Computed values

1. alpha-GaN, iron replacing gallium complexed with indium replacing gallium (Fe_Ga–In_Ga), charge +1, spin 2, about Cs symmetry, nucleus: Ga with 4 N at 1.93 to 1.99 Å, 3.16 Å from the atom with the most spin, mean of 2 alike: PBEsol on HSE06 geometries (remark: the isotropic part lacks core polarization) ⁶⁹Ga isotropic hyperfine coupling 12.1 MHz, Ga-69 dipolar hyperfine constant A_dip (A∥ = A_iso + 2A_dip) 1.35 MHz